DFT-PBEsol run on LuB2C2 (space group P4/mbm), N substituting for C, 25% N finished: DOS within ~0.4 eV of EF = 0.168 states/eV per atom
r2SCAN+rVV10 run on Cs₂Ni₃S₄ (space group P6₃/mmc, No. 194), Se-for-S substitution (site 1 of 2), substitution level 1/16 finished: ΔE_sub = 0.4 eV
BEEF-vdW run on InNiGe (space group F4̄3m, No. 216), neutral Ni-on-Ge antisite, 24-atom simulation cell finished: DOS within ~0.4 eV of EF = 0.500 states/eV per atom
DFT-PBEsol run on Nb₂Pt (space group I4/mcm, No. 140), (101) surface, film thickness 12.0 Å finished: surface energy γ = 2.6 J m⁻²
DFT (LDA) run on CaCo₂Si₂N (space group I4/mmm, No. 139), (100) surface, film thickness 7.4 Å finished: work function φ = 4.4 eV
rev-vdW-DF2 run on NbPd₅ (space group C2/m, No. 12), Pt-for-Pd substitution (site 2 of 3), x_Pt = 3.33% finished: DOS within ~0.4 eV of EF = 0.802 states/eV per atom
MS-PBEl run on RhPd5Au3 (space group Imm2) (remark: doubtful: the run may have ended in a false, metastable or unconverged electronic or spin state) finished: magnetic moment per atom = 0.0 μB per atom
hybrid DFT (HSE06) run on Nb2CN (space group P-6m2), neutral C-on-N antisite, 32-atom cell finished: DOS within ~0.4 eV of EF = 0.347 states/eV per atom
DFT-PBEsol run on Zn₃Si₂GeC₃S₃ (space group P31m, No. 157) finished: longitudinal wave velocity of the polycrystalline aggregate = 7.318 km s⁻¹, isotropic aggregate VS = 4.272 km s⁻¹, θD from elastic constants = 582.5 K
SCAN run on AlB2-type HfB2 (space group P6/mmm) finished: DOS within ~0.4 eV of EF = 0.086 states/eV per atom
r2SCAN+rVV10 run on SrIn₅ (space group F4̄3m, No. 216), neutral Sr monovacancy, 24-atom simulation cell (remark: doubtful) finished: DOS within ~0.4 eV of EF = 0.466 states/eV per atom
DFT-PBEsol run on Hf5Cu3 (space group P4/mmm), neutral N interstitial, 32-atom cell finished: DOS within ~0.4 eV of EF = 0.768 states/eV per atom